When thortveitite-type indium digermanate (C2/m, #12) is calculated with HSE06, the calculated lowest direct bandgap is 3.86 eV. In the lab, it shows a band gap of 4.43 eV.

We ran r2SCAN+rVV10 on the (10-13) surface of calcium copper phosphide (CaCuP) (P63/mmc, #194) and found that its γ_surf is 1.27 J/m2.

When manganese iron telluride (MnFe4Te4) (Pmm2, #25) is calculated with r2SCAN, the maximum atomic magnetic moment μ_max is 4.19 μ_B, the magnetisation μ0M is 0.00 T and the ferromagnetic stabilization energy relative to the lowest competing magnetic order is -97.4 meV per magnetic atom.

We ran HSE06 on copper tantalum tungsten oxide (CuTaWO6) (P-421m, #113) and found that its calculated band gap Eg is 2.54 eV.

When copper titanium vanadium sulfide (CuTiVS4) (Pmma, #51) is calculated with r2SCAN, the average volume per atom is 17.5 A^3/atom.

We ran LDA on the (011) surface of Sr3CuZn2Si3 (Cmcm) and found that its γ_surf is 0.99 J/m2.

We ran r2SCAN on strontium bismuth oxide (SrBi2O4) (I4/mmm, #139) and found that its magnetic moment per atom is 0.00 μB/atom.

We ran r2SCAN+rVV10 on cesium zinc selenide (Cs4ZnSe4) (P21212, #18) and found that its calculated lowest direct bandgap is 1.91 eV.

When PbAu7TcSb7F48 (P-1, #2) is calculated with r2SCAN+rVV10, the bulk modulus B is 23 GPa.

When interstitial H in Cu3TaTe4 (P-43m) is calculated with r2SCAN+rVV10, against HSE06's band edges, the donor energy level below the bottom of the conduction band is 1.19 eV, the acceptor ionization energy ΔEA from the valence band edge is 0.90 eV and the depth of the deepest CTL from the closest band edge is 0.82 eV.

We ran r2SCAN+rVV10 on Nb4C3Sb2 (R-3m, #166) and found that its heat of formation is -0.52 eV atom⁻¹.

When the (110) surface of CaCdBe(SeO4)F4 (I-4m2) is calculated with r2SCAN, the γ_surf is 0.49 J/m2.